First-principles data

compound  space group  functional  remark  magnetic moment [μB/atom]
cadmium metagermanate  C2/c, No. 15  hybrid DFT (HSE06)  -  0.00
cubic antiperovskite Ca3SbN  -  hybrid DFT (HSE06)  -  0.00
titanium aluminum carbide Ti6Al2C  P-3m1, No. 164  DFT (r2SCAN)  the magnetic order is undecided  0.00
K3Pt4Tl4 intermetallic  I-43m, No. 217  r2SCAN+rVV10  -  0.00